According to MACE-MPA-0 (machine-learned potential), C2Si3 [Cm] (-2.4% uniaxial strain along [100]) has a volume of 11.9 Å³ per atom.

According to DFT (PBE), a sheet of SnPtS4 (+2% biaxial strain in its plane) has an ionization potential of 6.26 eV.

At the hybrid DFT (HSE06) level, a free-standing 2D crystal of Hf2TiS6 (in-plane εxx = εyy = +1%) shows a calculated band gap of 1.50 eV.

At the DFT (PBEsol) level, La2AlGaO6 [R-3] (under 20 GPa pressure) (remark: doubtful) shows a hole mass (harmonic mean over directions) of 1.154 m_e.

According to MACE-MPA-0 (machine-learned potential), Pd3AgAuIn [P3m1] has a volume of 17.1 Å³ per atom.

At the PET-MAD-S 1.6 (machine-learned potential) level, InAlPAs [Pmm2] shows a volume of 24.2 Å³ per atom.

At the MACE-MPA-0 (machine-learned potential) level, Sc3AlO6 [R3] shows an elastic constant C44 of 90.74 GPa, a Poisson's ratio (Hill average) of 0.284, a longitudinal speed of sound in a polycrystal of 8.767 km/s, a transverse speed of sound in a polycrystal of 4.816 km/s and an elastic Debye temperature of 717.4 K.

At the HSE06@PBE level, ordered Sn0.125Si0.875 [P-43m] shows a calculated smallest direct gap of 0.726 eV.

At the SevenNet-0 (machine-learned potential) level, LiGaSn2O6 [R3] shows a shear modulus (Hill average) of 54.10 GPa, a Young's modulus (Hill average) of 142.9 GPa, an elastic constant C11 of 235.4 GPa, an elastic constant C12 of 106.6 GPa, an elastic constant C13 of 77.28 GPa and an elastic constant C33 of 207.2 GPa.

At the DFT (PBEsol) level, a sheet of In2PBr (+1.2% biaxial strain in its plane) (remark: doubtful: the k-points may have missed a band edge, or a crossing of bands) shows an ionization potential of 5.60 eV.

At the BLYP level, Cs2MnSnTe4 [Fddd] (+3.6% strain along the [010] axis, no transverse cell relaxation) shows a hole mass (harmonic mean over directions) of 0.369 m_e, a largest spin moment on one atom of 4.573 μB, an energy relative to the unstrained cell of 2.742 meV/atom and a uniaxial stress, positive in tension of 0.496 GPa.

At the rVV10 level, 3R-gallium(II) selenide (under biaxial strain of +3% in the (0001) plane) (remark: without LO-TO splitting) shows a top optical phonon of 274 cm⁻¹. Experiment gives unstrained GaSe (γ, R3m) a highest zone-centre phonon of 307.4 cm⁻¹ (single crystal, 298 K, A1 mode, Raman scattering).

According to DFT (PBE), In4Ga3AlN8 [Pm] ([001]–[010] shear strain: +3%) has a calculated smallest direct gap of 0.374 eV.

At the rev-vdW-DF2 level, CoNiO4 [Amm2] shows a calculated band gap of 0.00 eV.

At the PBE+D3 level, ordered Ga0.5Al0.5N [Cm] (ordered Cm structure with 50% unlike-atom pairs) (remark: doubtful: it includes the strain energy of another functional's geometry) shows an energy relative to the Cm order with 56% unlike pairs of 1.157 meV/atom.

At the DFT (PBE) level, a free-standing 2D crystal of TaInPCl (in-plane εxx = εyy = +3%) (remark: without LO-TO splitting) shows a top optical phonon of 417 cm⁻¹.